Calculated properties

compound	symmetry	system	functional	remark	result
monoclinic HfO2	P21/c	Ru on Hf's site, net spin 2 μB at charge 0 and 1 μB at charge -1	DFT-HSE06	from an extrapolated curve; such barriers missed their lab check, and real ones can be far lower	classical electron trapping barrier from configuration-coordinate potential energy curves, defect charge 0 before capture 1.34 eV
beta-Si<sub>3</sub>N<sub>4</sub>	-	Cd incorporated on the Si sublattice (Cd<sub>Si</sub>), N↑ − N↓ equivalent to 1 μB at q = -1 and 0 μB at q = -2	DD-r2SCAN	from an extrapolated curve; such barriers missed their lab check, and real ones can be far lower	hole capture barrier E<sub>b</sub> (classical, CCD, initial charge state q = -2) 0.54 eV
diamond cubic Si	Fd-3m	Os interstitial (Os<sub>i</sub>), N↑ − N↓ equivalent to 1 μB at q = +1 and 2 μB at q = 0	DD-r2SCAN	from an extrapolated curve; such barriers missed their lab check, and real ones can be far lower	hole capture barrier E<sub>b</sub> (classical, CCD, initial charge state q = 0) 0.92 eV
wurtzite GaN	-	complex formed by Sn incorporated on the Ga sublattice and a vacant N site (Sn<sub>Ga</sub>–Va<sub>N</sub>), N↑ − N↓ equivalent to 0 μB at q = +2 and 1 μB at q = +1	DFT-HSE06	such barriers missed their lab check, and real ones can be far lower	hole capture barrier E<sub>b</sub> (classical, CCD, initial charge state q = +1) 1.15 eV